DFT results

- Ba7As3 (space group P63mc): r2SCAN meta-GGA density 4.53 g/cm^3, signed distance to the hull of all other phases (positive above) 13 meV per atom, cohesive energy of the solid 3.29 eV atom⁻¹, density of states at the Fermi level 0.16 per eV per atom
- orthorhombic Y$_{3}$MgAl (space group Cmcm): DFT (PBEsol) density 4.07 g/cm^3, signed distance to the hull of all other phases (positive above) 23 meV per atom, density of states at the Fermi level 0.80 per eV per atom
- tetragonal MgGaAlSe$_{4}$ (space group I$\bar{4}$): r²SCAN+rVV10 density 4.13 g/cm^3, signed distance to the hull of all other phases (positive above) 1 meV per atom, cohesive energy of the solid 3.81 eV atom⁻¹
- Ge5Te6 (space group P-31c): r2SCAN meta-GGA density 5.44 g/cm^3, signed distance to the hull of all other phases (positive above) 53 meV per atom, cohesive energy of the solid 3.01 eV atom⁻¹
- orthorhombic SrPdHg$_{4}$ (space group Cmcm): r2SCAN meta-GGA density 11.19 g/cm^3, signed distance to the hull of all other phases (positive above) 6 meV per atom, cohesive energy of the solid 1.68 eV atom⁻¹, density of states at the Fermi level 0.35 per eV per atom
- orthorhombic Nd$_{4}$O$_{4}$Se$_{3}$ (space group Amm2): r²SCAN+rVV10 density 6.69 g/cm^3, signed distance to the hull of all other phases (positive above) -22 meV per atom; vs measured: density 6.76 g/cm³ (directly measured density)
- ilmenite MgSnO$_{3}$: r2SCAN meta-GGA density 5.63 g/cm^3, signed distance to the hull of all other phases (positive above) 9 meV per atom, cohesive energy of the solid 4.99 eV atom⁻¹
- epsilon-Ag2V4O11 (space group C2/m): r²SCAN+rVV10 density 4.98 g/cm^3, signed distance to the hull of all other phases (positive above) -1 meV per atom, cohesive energy of the solid 5.53 eV atom⁻¹
- monoclinic NaMnSi$_{2}$O$_{6}$ (space group C2/c): r²SCAN+U density 3.59 g/cm^3, signed distance to the hull of all other phases (positive above) -15 meV per atom; vs measured: density 3.51 g/cm³ (clinopyroxene)
- tetragonal La$_{5}$As$_{4}$S (space group I4/m): r2SCAN meta-GGA density 5.89 g/cm^3, signed distance to the hull of all other phases (positive above) 0 meV per atom, cohesive energy of the solid 5.40 eV atom⁻¹, density of states at the Fermi level 0.23 per eV per atom
- orthorhombic NiBe$_{2}$ (space group Fddd): r2SCAN meta-GGA density 5.00 g/cm^3, signed distance to the hull of all other phases (positive above) 19 meV per atom, cohesive energy of the solid 4.41 eV atom⁻¹, density of states at the Fermi level 0.24 per eV per atom
- hexagonal ordered In$_{0.25}$Al$_{0.75}$Te (space group P6$_{3}$mc): r2SCAN meta-GGA density 4.34 g/cm^3, signed distance to the hull of all other phases (positive above) 10 meV per atom, cohesive energy of the solid 3.25 eV atom⁻¹